Calculated properties

Calculations on neutral Li in an interstitial position in GaInS3 [R32] (30-atom cell) with DFT (PBE) yield a max. displacement of host atoms of 0.346 Å.
With r2SCAN meta-GGA, we obtain for a neutral Cu interstitial in Sn2GeSi9 [P31m] (36-atom cell) a max. displacement of host atoms of 0.041 Å.
With DFT (PBE), we obtain for a neutral O vacancy (site 2 of 4) in GeO8Si2Sn [C2] (24-atom cell) a max. displacement of host atoms of 0.483 Å.
With DFT (PBEsol), we obtain for neutral N in an interstitial position in CInTiZr [P-6m2] (32-atom cell) a max. displacement of host atoms of 0.415 Å.
With DFT (PBEsol), we obtain for a neutral Al vacancy (4-fold site) in Al2CS [Cm] (under -1.6% of biaxial strain in the (11-20) plane (on the ordered crystal's own axes), 32-atom cell) a max. displacement of host atoms of 0.250 Å.
Calculations on the neutral C self-interstitial in diamond (C) (54-atom cell) with r2SCAN meta-GGA yield a max. displacement of host atoms of 0.629 Å.
Calculations on neutral Li in an interstitial position in CuIn2O4 [I41/amd] (28-atom cell) with DFT (PBEsol) yield a max. displacement of host atoms of 0.554 Å.
With DFT (PBEsol), we obtain for a neutral Cu interstitial in GaAl6As5Sb2 [Cm] (42-atom cell) a max. displacement of host atoms of 0.117 Å.